Computed values

Compound, System, Theory, Shortest bond from adsorbate Ta to surface Ru [Å]
TaF5 adsorbed on the clean Ru(0001) surface, "adsorbed without dissociation, 0.99/nm²", vdW-DF2, 2.93